When AuZr6P2 [P-62m, #189] is calculated with HSE06, the calculated band gap is 0.0 eV.

When BaSrGa4O8 [P-31m] is calculated with PBEsol (remark: without LO-TO splitting), the top optical phonon is 839 cm⁻¹.

When mercury(II) molybdate [C2/c, #15] (+2.4% uniaxial strain along [100], other dimensions held) is calculated with PBEsol, the calculated band gap is 2.0 eV.

When Fr2Ag3Cl5 [C2/m] is calculated with r2SCAN (remark: doubtful), the hole mass (harmonic mean over directions) is 1.757 m_e.

When ZrAuAg4 [P6/mmm] is calculated with PBEsol, the lowest optical phonon at the zone centre (negative if imaginary) is -37.88 cm⁻¹.

We ran PET-OMat-S (machine-learned potential) on Al2In3NSb4 [R3m, #160] and found that its bulk modulus is 44 GPa.

We ran PBEsol on PdTeO4 [C2/c, #15] and found that its calculated band gap is 0.9 eV.

When RuCr [Pm-3m, #221] is calculated with BEEF-vdW, the density of states within about 0.4 eV of the Fermi level is 1.452 states/eV per atom, the spin polarisation near the Fermi level is 74.07 %, the highest zone-centre vibration of the computed cell is 248.8 cm⁻¹ and the largest spin moment on one atom is 1.945 μB.

When Ca2N2F [C2/c] (+1% biaxial strain in the (001) plane) is calculated with r2SCAN, the lowest optical phonon at the zone centre (negative if imaginary) is 143.2 cm⁻¹.

We ran B3PW91 on HgKF [P4/nmm, #129] and found that its calculated smallest direct gap is 2.751 eV.

We ran rVV10 on CuMnSe2 [P-4m2, #115] and found that its volume is 21 Å³ per atom.

We ran PBEsol on TiGeO4 [C2/m, #12] and found that its lowest optical phonon at the zone centre (negative if imaginary) is 113.0 cm⁻¹, its mean lattice thermal conductivity at 300 K is 12.24 W/(m K) and its mean lattice thermal conductivity at 300 K with a single isotope of each element is 12.35 W/(m K).